DFT results

Compound & Symmetry & Case & expt. & Theory & Remark & Result \\
\hline
δ-VN & - & - & a = 4.13 Å (NaCl type), density 6.13 g/cm³ (face-centred cubic) & r2SCAN & - & lattice constant a 4.106 Å; density 6.232 g/cm³; mean distance to the nearest neighbour 2.053 Å; shortest distance from V to another atom 2.053 Å \\
ScGaN2 & Pmmn & - & - & GW (G0W0 from PBE) & - & calculated smallest direct gap 2.670 eV \\
As3N5 & Imm2 & - & - & r2SCAN & - & mean electron mass 0.26 m_e \\
Hg4S3Se & P3m1 & - & - & SevenNet-l3i5 (machine-learned potential) & - & shear modulus (Hill average) 12.84 GPa; Young's modulus (Hill average) 35.30 GPa; elastic constant C11 64.79 GPa; elastic constant C12 41.14 GPa; elastic constant C13 33.94 GPa; elastic constant C33 73.52 GPa \\
La1 Sm1 & P4/mmm, tetragonal & - & - & SevenNet-0 (machine-learned potential) & - & volume 35.6 Å³/atom \\
Ca1 O6 Sr1 Ti2 & I$\bar{4}$2m, tetragonal & [100], [001] shear strain component = +1.5% & - & MACE-MPA-0 (machine-learned potential) & - & energy relative to the unstrained cell -1.712 meV/atom; shear stress 1.173 GPa \\
Al2 Co1 Ni1 & P4/mmm, tetragonal & - & - & EAM (force field) & - & volume 11.6 Å³/atom \\
F6 Ge1 K1 Na1 & F$\bar{4}$3m, cubic & - & - & PET-MAD-S 1.6+D3(BJ) (machine-learned potential) & without LO-TO splitting & top optical phonon 627 cm-1 \\